Crystal  System  Theory  Remark  Most stable defect charge state with the Fermi energy at the top of the silicon valence band [e]  Stable charge state with the Fermi level at the conduction band minimum of Si [e]
regular Si-Si bond with added F near the interface of nitrided SiO2 on Si(001)  1.2 Å into the Si from interface 1  DFT (r2SCAN)  one site in one model; shallow levels aren't counted; the defect moves or rebonds away from this site  1  -1